First-principles data

Compound	Theory	Remark	Result
one N atom on a suspended h-BN monolayer with a V_B whose 3 rim atoms are O-substituted	rev-vdW-DF2 on r2SCAN+rVV10 geometries	r2SCAN+rVV10 missed the one such barrier measured; a trap on the path costs more to leave; the highest hop lies on one face, not in the crossing; the atom probably desorbs more easily than it passes; the top is a crossing of two spin states, not a saddle; changing places with one of the sheet's atoms may be far easier; partly strain, at r2SCAN+rVV10's lattice constant	through-sheet diffusion barrier measured from the landing position 0.66 eV
one B atom on a suspended h-BN monolayer with a N-centred tetravacancy (the N and its three nearest neighbours removed)	r2SCAN+rVV10	r2SCAN+rVV10 missed the one such barrier measured; the atom falls into the opening, which then holds it; leaving the opening costs more; changing places with one of the sheet's atoms may be far easier	through-sheet diffusion barrier measured from the landing position 0.00 eV
Cd single atom on defective free-standing 1H-WS₂ monolayer with a four-atom vacancy (1 W + 3 neighbouring S) cut from the upper side	r2SCAN+rVV10	not checked against measurements; leaving the opening costs more	through-sheet diffusion barrier from above, starting at the landing site 0.49 eV; through-sheet diffusion barrier from below, starting at the landing site 0.53 eV
single Si atom on free-standing 1H-WSe₂ (monolayer), two Se vacancies, one per face, at the shortest possible distance	r2SCAN+rVV10	r2SCAN+rVV10 missed the one such barrier measured; bonds of the sheet break open; only between two bound sites, not for getting free; leaving the opening costs more	through-sheet diffusion barrier measured from the landing position 1.77 eV
Cd single atom on defective free-standing 1H-MoSe₂ monolayer with a four-atom vacancy (1 Mo + 3 neighbouring Se) cut from the upper side	HSE06+rVV10 on r2SCAN+rVV10 geometries	not checked against measurements; leaving the opening costs more	through-sheet diffusion barrier from above, starting at the landing site 0.24 eV
one Cr adatom on freestanding perfect h-BN monolayer with the in-plane lattice expanded by 2% biaxially	RPBE on r2SCAN+rVV10 geometries	not checked against measurements; assumes that the spin changes freely	through-plane migration barrier across the sheet from the landing site 5.54 eV
one P atom on free-standing monolayer 1H-MoS2 with two S vacancies, one in each face and as close as they can be	RPBE-D3(0) on r2SCAN+rVV10 geometries	r2SCAN+rVV10 missed the one such barrier measured; bonds of the sheet break open; only between two bound sites, not for getting free; leaving the opening costs more; partly strain, at r2SCAN+rVV10's lattice constant	through-sheet diffusion barrier measured from the landing position 2.14 eV
single O atom on free-standing 1H-WSe₂ (monolayer), two Se vacancies, one per face, at the shortest possible distance	HSE06-D3(BJ) on r2SCAN+rVV10 geometries	r2SCAN+rVV10 missed the one such barrier measured; bonds of the sheet break open; only between two bound sites, not for getting free; assumes that the spin changes freely; leaving the opening costs more; partly strain, at r2SCAN+rVV10's lattice constant	through-sheet diffusion barrier measured from the landing position 1.48 eV